Simulation summary

crystal & symmetry & case & functional & average volume per atom [Å3/atom] \\
\hline
Cu2Au3Sn & Cmmm, #65 & - & HSE06 hybrid DFT & 17 \\
YScSe2O6F2 & Pm, #6 & under biaxial strain of +1.6% in the (010) plane & DFT (PBEsol) & 16 \\